DFT results

- Ag3Au3Sn2 (#166): PET-OMat-S (machine-learned potential) lowest optical phonon at the zone centre (negative if imaginary) 20.36 cm⁻¹
- W2MoO9 (#65), +1.6% biaxial strain parallel to (100), zero out-of-plane strain: GGA-PBE (remark: doubtful) energy relative to the unstrained cell 10.63 meV/atom
- In2GaAl3N6 (#8), (001) in-plane biaxial strain of -3.6%: PBE0@PBE calculated band gap 3.26 eV
- TlBiBr4 (#65): GGA-PBEsol density 5.228 g/cm³, mean distance to the nearest neighbour 2.902 Å, lattice constant a 10.28 Å, lattice constant b 10.55 Å, lattice constant c 4.294 Å, mean distance from the Br site to its 3 nearest neighbours 3.046 Å
- LiTaO3 (Cmcm): GGA-PBE (remark: doubtful: it includes the strain energy of another functional's geometry) energy of formation -2.56 eV per atom [experiment: LiTaO3 (hexagonal, R3c): formation enthalpy = -2.9418 eV/atom (298 K)]
- lithium niobate (#160): r²SCAN calculated smallest direct gap 4.153 eV [experiment: LiNbO3 (R3c): smallest direct gap = 3.9 eV (single crystal, 298 K, direct transition)]
- δ1-molybdenum mononitride: GGA-PBEsol energy of formation -0.51 eV per atom [experiment: MoN (phase not stated): formation enthalpy = -70 kJ/mol]
- wurtzite CdTe (P63mc): GGA-PBEsol lowest optical phonon at the zone centre (negative if imaginary) 27.52 cm⁻¹